First-principles data

LAK on r2SCAN geometries gives an O atom (bonded to 3 Ga at 1.85 to 1.91 Å) in a-GaZnO (Ga:Zn = 5:1) (quenched, defect-free, sample ID 8) (remark: such values missed their lab check; a learned potential made the glass) a C_Q (e²qQ/h) of ¹⁷O of 6.08 MHz. r2SCAN with semicore states gives an O atom (bonded to 3 Ga at 1.87 to 1.96 Å) in a-GaZnO (Ga:Zn = 2:1) (quenched, defect-free, sample ID 4) (remark: such values missed their lab check; a learned potential made the glass) a C_Q (e²qQ/h) of ¹⁷O of 5.27 MHz. LAK on r2SCAN geometries gives an O atom (bonded to 2 Ga; to 3 Ga without the defect; 3.41 Å from the defect) at an O vacancy (charge 0; the missing O was bonded to 4 Ga; nearest metals Ga at 1.2 Å, Ga at 1.7 Å, Ga at 2.2 Å, Ga at 2.5 Å and Ga at 3.5 Å) in amorphous Ga2O3 (remark: such values missed their lab check; a learned potential made the glass) a C_Q (e²qQ/h) of ¹⁷O of 4.91 MHz. LAK on r2SCAN geometries gives an O atom (bonded to 1 Ga and 3 Zn at 1.90 to 2.12 Å) in a-GaZnO (Ga:Zn = 1:2) (quenched, defect-free, sample ID 6) (remark: such values missed their lab check; a learned potential made the glass; the sign means little, as η is near 1) a C_Q (e²qQ/h) of ¹⁷O of -2.65 MHz.